Computed values

formula, space group, theory, volume-normalised absorption cross-section of a small spherical particle in water over 400–700 nm [μm²/μm³], volume-normalised absorption cross-section of a small spherical particle in water over 700–1350 nm [μm²/μm³]
SrRuSn₄, "I4/mcm, No. 140", r2SCAN, 10, 6.7
Sc4RhZn3, Pmmm, r2SCAN, 19, 8.3
Ti4InC2, R-3m, r2SCAN, 13, 5.5
CaZnGe, "P-6m2, No. 187", r2SCAN, 14, 4.2
Y₅Rh₂Te, "I4/mcm, No. 140", r2SCAN, 17, 6.3
Zr₆ZnGa, "P4/mmm, No. 123", r2SCAN, 15, 3.8
C14 ScFe2, P63/mmc, r2SCAN, 15, 4.6
Cu5SnP, P4/mmm, r2SCAN, 14, 8.5
DyNi₄P₂, "P4₂/mnm, No. 136", r2SCAN, 21, 6.4
Zr₅Pt₃, "P6₃/mcm, No. 193", r2SCAN, 15, 5.0
ScTiRuRh, "P4mm, No. 99", r2SCAN, 11, 4.6
Mg₆PdSn, "P4/mmm, No. 123", r2SCAN, 12, 3.4
Sr₂MgZn₄Ge₃, "P-4m2, No. 115", r2SCAN, 11, 5.7
IrPdZn5, P4/mmm, r2SCAN, 23, 3.8
SrCu3Si, P4/nmm, r2SCAN, 26, 6.6
Na2Sr6Rh, Fm-3m, r2SCAN, 63, 8.3